DFT results

Compound & Space group & Case & Method & Remark & EA [eV] \\
\hline
WMoO6 & Pm & sheet, 1 layer & DFT (LDA) & doubtful & 7.3 \\
CdGe₂O₅ & P1̄ & (010) surface, slab thickness = 9.9 Å & DFT-PBEsol & - & 5.3 \\
Bi2Ge2O7 & C2/m & (110) surface, 5.7 Å film & DFT-HSE06 & - & 3.3 \\
Al₅P₂Sb₃ & Imm2 & (100) surface, slab thickness = 6.2 Å & DFT (LDA) & - & 5.0 \\
CaF₁₂Sb₂ & C2 & sheet, 2L & HSE06+D3(BJ) & - & 5.1 \\
FH₄K₅ & Immm & (100) surface, slab thickness = 3.9 Å & r2SCAN+rVV10 & - & 0.6 \\
NaSe & P63/mmc & (11-20) surface, 7.0 Å film & HISS & - & 3.1 \\
K3LaBr6 & R-3 & (11-20) surface, 12.4 Å film & DFT-PBEsol & - & 3.0 \\
S₄SnZr & P2₁ & (100) surface, slab thickness = 18.7 Å & r2SCAN+D3(BJ)-ATM & - & 5.8 \\
Cs2LiFeCl6 & - & (110) film, about 14 Å thick, with Br for the outermost Cl & HISS & - & 5.3 \\
Bi₂O₆U & P3̄m1 & (112̄0) surface, slab thickness = 7.7 Å & PBEsol+U & - & 3.2 \\
As₃GaIn₄Sb₂ & R3m & (112̄0) surface, slab thickness = 6.6 Å & DFT-PBEsol & - & 4.6 \\
Cl₂MoO₂ & - & F_O (site 2 of 2) in a sheet, 1 out of 8 & DFT-HSE06 & - & 5.6 \\
Br₃CsIn & Fm3̄m & (110) surface, slab thickness = 16.1 Å & EV93 & - & 3.7 \\
CuS₄SrTa & P2₁/m & (110) surface, slab thickness = 9.2 Å & DFT-r2SCAN & - & 4.6 \\
Cd₃Cl₂O₂ & P2₁/c & (001) surface, slab thickness = 6.0 Å & DFT-HSE06 & - & 4.4 \\
Al₂AsGa₂P₃ & P3m1 & (112̄0) surface, slab thickness = 7.8 Å & DFT-r2SCAN & - & 3.7 \\
wurtzite CuH & - & (112̄0) surface, slab thickness = 4.2 Å & DFT-PBEsol & - & 3.9 \\
Cl₃FrTl & Fm3̄m & (110) surface, slab thickness = 7.8 Å & HISS & - & 4.0 \\
MoO₄Zn & - & sheet & DFT-PBEsol & - & 4.6 \\
chalcopyrite AlLiTe₂ & - & (110) surface, slab thickness = 20.2 Å & LAK & - & 3.3 \\
CsIO₆Ti & P312 & (112̄0) surface, slab thickness = 5.2 Å & r2SCAN+D3(BJ) & - & 4.3 \\
Br₆Li₂RbSb & R3̄ & (112̄0) surface, slab thickness = 10.3 Å & DFT-r2SCAN & - & 3.8 \\
O₈Sr₂Zr₃ & C2/m & (110) surface, slab thickness = 11.2 Å & HISS & - & 1.2 \\